Computed values

compound & symmetry & system & functional & result \\
\hline
SnHf$_4$S$_7$Se$_3$ & P3m1 & +0.8% uniaxial strain along [11-20] & HSE06+D3 & calculated smallest direct gap 2.123 eV; energy relative to the unstrained cell 0.556 meV/atom; uniaxial stress, positive in tension 1.031 GPa \\
Pb$_3$MgSe$_3$Te & Pmm2 & - & r2SCAN meta-GGA & calculated smallest direct gap 0.498 eV \\
AlGaPAs & Pmm2 & at 6 GPa & HSE06 hybrid DFT & calculated smallest direct gap 2.078 eV \\
Pb$_2$GeTe$_3$ & Immm & - & HSE06 hybrid DFT & calculated smallest direct gap 0.938 eV \\
LaTlSeTe & P-6m2 & - & PBE0 & calculated smallest direct gap 3.340 eV \\
C$_4$Br$_2$F$_6$Te & C2/c & - & HSE06+D3 & calculated smallest direct gap 3.737 eV \\
GaBN$_2$ & P-6m2 & at 4 GPa & DSH & calculated smallest direct gap 3.553 eV \\
C$_3$H$_3$BrN$_2$S$_3$ & P2$_1$/m & - & LC-ωPBE & calculated smallest direct gap 7.335 eV \\